| formula | case | functional | remark | result |
|---|---|---|---|---|
| TiN(111), with a full layer of O in the places of the next N, and H on one O in three | reaction O-H* + Ru(dmbd)(CO)3 → O-Ru(CO)3(dmbd·H)* (Ru(dmbd)(CO)3 = tricarbonyl(2,3-dimethylbutadiene)ruthenium), 0.93 nm² cell | rev-vdW-DF2//r²SCAN+rVV10 | r2SCAN+rVV10 missed its lab check on barriers; crowded by its periodic images | activation barrier (from the adsorbed state) 1.64 eV; transition-state energy (relative to the separated reactants) 0.92 eV |
| amorphous SiO2 with 4.1 OH per nm² | reaction Ir(MeCp)(chd) → Ir(MeCp)* + chd (Ir(MeCp)(chd) = (1,3-cyclohexadiene)(methylcyclopentadienyl)iridium), 1.45 nm² cell | ωB97M-V//r²SCAN+rVV10 | r2SCAN+rVV10 missed its lab check on barriers; one patch of a glass that a learned potential made; the products lie above the transition state; the slab has a lower form | activation barrier (from the adsorbed state) 2.28 eV; transition-state energy (relative to the separated reactants) 1.11 eV |
| bare a-HfO$_2$ | reaction Ru(EtCp)2 → Ru(EtCp)* + EtCp* (Ru(EtCp)2 = bis(ethylcyclopentadienyl)ruthenium), A = 1.19 nm² per cell | ωB97M-V//r²SCAN+rVV10 | r2SCAN+rVV10 missed its lab check on barriers; a lower path may exist; crowded by its periodic images; one patch of a glass that a learned potential made | activation barrier (from the adsorbed state) 2.65 eV |
| OH/H-terminated Si(100)-(2×1) (one of each per dimer, all OH on the same side of the dimer row) | reaction Si-H* + MoCl5 → Si-Cl* + MoHCl4, A = 1.18 nm² per cell | r²SCAN+rVV10 | this method missed its lab check on barriers; a lower path may exist; a lower, reacted state exists; includes a surface proton's move | activation barrier (from the adsorbed state) 1.25 eV |
| amorphous Al$_2$O$_3$ with 7.2 OH/nm² | reaction C11H19O2* + H2 → Hthd + H* at a full inhibitor layer of 2,2,6,6-tetramethyl-3,5-heptanedione (enol) (bound by Hthd + OH* → C11H19O2* + H2O; 1.8 per nm²), A = 1.11 nm² per cell | ωB97M-V//r²SCAN+rVV10 | r2SCAN+rVV10 missed its lab check on layers' densities and losses; a higher saddle may lie on the way; crowded by its periodic images; one patch of a glass that a learned potential made; the slab has a lower form | activation barrier (from the adsorbed state) 2.11 eV; transition-state energy (relative to the separated reactants) 1.94 eV |
| β-Si3N4(0001) with 6.0 OH and 6.0 NH per nm², carrying the product of O-H* + MoCp2H2 → O-MoH(C5H5)2* + H2 | reaction MoH(C5H5)2* + H2 → MoH2(C5H5)2* + H* (with that H on an atom that held the fragment, and then MoC10H12 leaves to the gas), 1.50 nm² cell | r²SCAN+rVV10 | not checked against measurements; the slab has a lower form | activation barrier (from the adsorbed state) 1.41 eV; transition-state energy (relative to the separated reactants) 1.34 eV; reaction energy (from the separated reactants to the adsorbed products) -0.35 eV; reaction energy (from the separated reactants to the separated products) 0.57 eV; desorption energy of the gaseous product 0.92 eV |
| clean molybdenum (110) surface | reaction C3H9Si* → CH3* + C2H6Si* at a full inhibitor layer of chlorotrimethylsilane (bound by SiMe3Cl → SiC3H9* + Cl*; 2.0 per nm²), A = 1.54 nm² per cell | rev-vdW-DF2//r²SCAN+rVV10 | r2SCAN+rVV10 missed its lab check on layers' densities and losses | activation barrier 0.40 eV |
| clean ruthenium (0001) surface | reaction Ru(acac)3 → Ru(acac)2* + acac* (Ru(acac)3 = tris(acetylacetonato)ruthenium), A = 1.57 nm² per cell | r²SCAN+rVV10 | this method missed its lab check on barriers; a higher saddle may lie on the way; crowded by its periodic images; the adsorbed molecule has a nearly broken bond | activation barrier (from the adsorbed state) 0.90 eV |
| W(110) with a (2×1) overlayer of 0.5 ML O in threefold hollow sites | reaction MoCl5 → MoCl4* + Cl* at a full inhibitor layer of butanethiol (bound by BuSH → C4H9S* + ½ H2; 5.3 per nm²), less one molecule per cell,, A = 1.70 nm² per cell | rev-vdW-DF2//r²SCAN+rVV10 | not checked against measurements; an unconfirmed saddle; the adsorbed precursor is ionized, so this holds only at about one per cell; the reference layer relaxed to a lower form | activation barrier (from the adsorbed state) 0.81 eV |